First-principles data

compound	space group	method	result
Al₄PAs₂Sb	R3m	HSE06	theoretical bandgap energy 1.07 eV
TaSi	P6̄m2	r²SCAN+D3(BJ)-ATM	V/N 15.7 Å3/atom